Computed values

| Crystal | System | Method | Result |
|---|---|---|---|
| intermediate in the aqueous cleavage of the Si-F bond of Si(OH)3-F by H3PO4 | 3 further explicit waters, etchant at 1 mol/L, associative path; at this point: adduct | ωB97M-V/SMD//B3LYP-D4 | Si-F Wiberg bond order (bond to the leaving group) 0.50; intrinsic atomic orbital charge on the central Si 1.93 e; intrinsic atomic orbital charge on the leaving F -0.65 e |
| third transition state in the aqueous cleavage of the Si-F bond of Si(OSiH3)2(OH)-F (a cluster model of fluorinated SiO2) by water (helped by HF) | 3 further explicit waters, etchant at 1 mol/L, associative path; at this point: Si-F breaks and H transfer | ωB97M-V/SMD//B3LYP-D4 | Si-F Wiberg bond order (bond to the leaving group) 0.24; intrinsic atomic orbital charge on the central Si 1.90 e; intrinsic atomic orbital charge on the leaving F -0.61 e |
| first intermediate in the aqueous cleavage of the Si-F bond of Si(OH)2F-F by acid hydrolysis with H3O⁺ | 3 further explicit waters, etchant at 1 mol/L, associative path; at this point: adduct | ωB97M-V/SMD//B3LYP-D4 | Si-F Wiberg bond order (bond to the leaving group) 0.60; intrinsic atomic orbital charge on the central Si 2.00 e; intrinsic atomic orbital charge on the leaving F -0.60 e |
| first intermediate in the aqueous cleavage of the Si-F bond of Si(OSiH3)2(OH)-F (a cluster model of fluorinated SiO2) by water | 3 further explicit waters, in pure water, associative path; at this point: adduct | ωB97M-V/SMD//B3LYP-D4 | Si-F Wiberg bond order (bond to the leaving group) 0.49; intrinsic atomic orbital charge on the central Si 1.92 e; intrinsic atomic orbital charge on the leaving F -0.63 e |
| first transition state in the aqueous cleavage of the Si-F bond of Si(OH)3-F by H3PO4 | 3 further explicit waters, etchant at 1 mol/L, associative path; at this point: Si-O forms | ωB97M-V/SMD//B3LYP-D4 | Si-F Wiberg bond order (bond to the leaving group) 0.58; intrinsic atomic orbital charge on the central Si 1.97 e; intrinsic atomic orbital charge on the leaving F -0.61 e; Si-O Wiberg bond order (forming bond) 0.20 |